Simulation summary

With DFT-PBE, we obtain for ZrCo4Ga8 (space group No. 139) a net magnetic moment of 0.0 μB/atom.
Calculations on CoPd3Ge2Si2 (space group No. 6) with MACE-MPA-0 (machine-learned potential) yield a formation energy of -0.5 eV/atom.
Calculations on AgCu3As4S4 (space group No. 6) (-3% biaxial strain in the (001) plane) with DFT-PBEsol yield a longest distance from Cu to its first shell of neighbours of 2.375 Å and a strain normal to the (001) plane of 2.646 %.
With DFT (LDA), we obtain for GaAl2B2N5 (space group No. 8) a mean electron effective mass of 0.41 m_e.